{"formula": "KNa5Si4B12", "sg": "P3m1", "xc": "HSE06", "theoretical bandgap energy [eV]": 1.5}
{"formula": "Li4Mg5Zn16Se21Cl4", "sg": "I-4m2", "xc": "HSE06", "theoretical bandgap energy [eV]": 2.7}
{"formula": "rhombohedral CsGeCl3", "sg": "R3m", "xc": "HSE06", "theoretical bandgap energy [eV]": 2.4}
{"formula": "PbGe7O16", "sg": "P1", "xc": "r2SCAN", "theoretical bandgap energy [eV]": 2.8}
{"formula": "Ba2SrBeO4", "sg": "P21/c", "xc": "r2SCAN+rVV10", "theoretical bandgap energy [eV]": 3.3}
{"formula": "Cu3ZnGa2Si5AsP12", "sg": "P1", "xc": "DD-r2SCANH with spin-orbit coupling", "theoretical bandgap energy [eV]": 1.4}
{"formula": "TiZnAl17As19", "sg": "P1", "xc": "HSE06", "theoretical bandgap energy [eV]": 1.8}
{"formula": "CsPb5ScO12", "sg": "C2/m", "xc": "r2SCAN+rVV10", "theoretical bandgap energy [eV]": 1.1}
{"formula": "GaTi14Sn4RuO40", "sg": "P-1", "xc": "HSE06", "theoretical bandgap energy [eV]": 2.1}
{"formula": "AgMgGe22O47", "sg": "Pm", "xc": "r2SCAN", "theoretical bandgap energy [eV]": 0.2}
{"formula": "Mg5TeSe4", "sg": "I4/m", "xc": "HSE06", "theoretical bandgap energy [eV]": 2.3}
{"formula": "RbNa2Al3Ti6N12", "sg": "P-3m1", "xc": "r2SCAN+rVV10", "theoretical bandgap energy [eV]": 1.4}